PBE predicts that Cs6STe2 (P-3m1) has a net moment of 0.00 μB/atom.
HSE06 gives Cs3TlF6 (Fm-3m) a net moment of 0.00 μB/atom.
PBE gives diarsenic trioxide (Ima2) a net moment of 0.00 μB/atom.
r²SCAN+U predicts that CuF6MoTl2 (Fm-3m) (remark: the magnetic order is undecided) has a net moment of 0.00 μB/atom.